First-principles data

WGa2B2 (Imm2) by DFT-LDA (remark: doubtful) -> density of electronic states g(E) within roughly 0.2 eV on either side of the Fermi level 0.073 states/eV per atom
ZrTaNb2N4 (Pmm2), under biaxial strain of +1.2% in the (001) plane by DFT (PBEsol) -> density of electronic states g(E) within roughly 0.2 eV on either side of the Fermi level 0.356 states/eV per atom, E(ε) − E(0) 5.932 meV/atom, average of the two in-plane principal stresses (tension taken as positive) 7.560 GPa
ScAg2In (Fm-3m) by DFT (PBEsol) -> density of electronic states g(E) within roughly 0.2 eV on either side of the Fermi level 0.384 states/eV per atom, Fermi-surface average of vF 6.240 10⁵ m/s, ħω_p (directional average) 4.670 eV, ρ × λ (directional average) 14.56 10⁻¹⁶ Ω m²
NbWS4 (R3m), pressurized to 1.5 GPa by DFT-LDA -> density of electronic states g(E) within roughly 0.2 eV on either side of the Fermi level 0.405 states/eV per atom